First-principles data

| crystal | space group | case | theory | remark | result |
|---|---|---|---|---|---|
| Ac2SrH4S2 | #139 | T = 600 K | DFT-r2SCAN | - | frequency below which heat is carried (50%) 57 cm-1; frequency below which heat is carried (90%) 113 cm-1 |
| CoMnP2O8 | #11 | - | r2SCAN+U | - | mean phonon frequency (Co) 242 cm-1; mean phonon frequency (Mn) 265 cm-1; mean phonon frequency (P) 622 cm-1; mean phonon frequency (O) 516 cm-1 |
| Al2BaTe2Se2 | #66 | - | r2SCAN+rVV10 | - | mean phonon frequency (Ba) 74 cm-1; mean phonon frequency (Al) 297 cm-1; mean phonon frequency (Te) 103 cm-1; mean phonon frequency (Se) 130 cm-1 |
| CrLi5Cl8 | #65 | - | r2SCAN+U | - | theoretical least direct gap 3.11 eV |
| MgGaVO4 | P4122 | at 600 K | r2SCAN+U | - | cubic forces at classical thermal displacements percent of harmonic 22; four phonon percent of heat carrying phonons scattering 5; tunnelling percent of conductivity 7 |
| Nd3Si2O8Cl | Pnma | - | DFT-r2SCAN | - | mean phonon frequency (Nd) 146 cm-1; mean phonon frequency (Si) 588 cm-1; mean phonon frequency (O) 468 cm-1; mean phonon frequency (Cl) 173 cm-1 |
| diindium pentatelluride(I) | - | - | HSE06 + spin-orbit coupling | - | undoped conductivity over relaxation time (best conducting, 600 K) 0.00011 ×10¹⁸ per Ω m s; undoped conductivity over relaxation time (best conducting, 900 K) 0.0099 ×10¹⁸ per Ω m s; undoped conductivity over relaxation time (second, 600 K) 4.5e-05 ×10¹⁸ per Ω m s; undoped conductivity over relaxation time (second, 900 K) 0.0041 ×10¹⁸ per Ω m s; undoped conductivity over relaxation time (third, 600 K) 1.5e-05 ×10¹⁸ per Ω m s; undoped conductivity over relaxation time (third, 900 K) 0.0016 ×10¹⁸ per Ω m s |
| PdHf2Sb3 | #115 | - | DFT-r2SCAN | - | plasma energy 4.0 eV; root mean square Fermi speed 0.54 ×10⁶ m/s; coupling weighted logarithmic mean phonon energy 11 meV; coupling weighted root mean square phonon energy 13 meV; lambda times mean square phonon energy 93 meV²; phonon energy below which half of lambda lies 11 meV |
| Ru3Ba2O10 | #12 | - | DFT-r2SCAN | - | energy of formation -1.66 eV per atom |
| Ni4Pr3Ge4 | #71 | - | DFT-r2SCAN | - | resistivity rise at 300 K 0.35 % per K; resistivity at 77 K 9.7 μΩ cm; resistivity of 8nm wire along best of three axes at 300 K 47 μΩ cm; current weighted mean free path at 300 K 3.2 nm; Drude lifetime at 300 K 6.9 fs; electronic thermal conductivity by Wiedemann Franz at 300 K 14 W/(m K) |
| Pd2CaF6 | #15 | - | r2SCAN + spin-orbit coupling | The undoped crystal's own electrons and holes change the coefficient by 10 μV/K or more up to 10¹⁹ per cm³ at 900 K, and the second set's often at heavier doping and lower temperature too. Those values hang on the gap, and on giving electrons and holes the same relaxation time. r2SCAN usually makes a gap too narrow. HSE06 gives these bands a gap of 2.71 eV | undoped Seebeck coefficient (600 K) 190 μV/K; undoped Seebeck coefficient (900 K) 130 μV/K |
| InSc3S6 | #146 | - | DFT-r2SCAN | - | rms displacement at 298 K (Sc, c) 0.091 Å; rms displacement at 298 K (Sc, perpendicular to c) 0.090 Å; rms displacement at 298 K (In, c) 0.104 Å; rms displacement at 298 K (In, perpendicular to c) 0.096 Å; rms displacement at 298 K (S, c) 0.097 Å; rms displacement at 298 K (S, perpendicular to c) 0.091 Å |
| CdSiN2 | #33 | - | DFT-r2SCAN | - | highest polar longitudinal frequency 1018 cm-1 |
| Na2Ba2B10O17(OH)2 | C2 | electrons | r2SCAN + spin-orbit coupling | - | Seebeck coefficient at 300 K (doping 1e+18 per cm³) -438 μV/K; Seebeck coefficient at 300 K (doping 1e+19 per cm³) -245 μV/K; Seebeck coefficient at 300 K (doping 1e+20 per cm³) -87 μV/K; Seebeck coefficient at 300 K (doping 1e+21 per cm³) -18 μV/K |
| ordered Sb2Te1.5Se1.5 | #8 | - | HSE06 + spin-orbit coupling | - | undoped carriers of each sign (300 K) 3.3e+17 per cm³; undoped carriers of each sign (600 K) 1.9e+18 per cm³; undoped carriers of each sign (900 K) 6.8e+18 per cm³ |
| Sr4BiSbO | I4mm | - | HSE06 + spin-orbit coupling | - | undoped Seebeck coefficient (600 K) -142 μV/K; undoped Seebeck coefficient (900 K) -117 μV/K |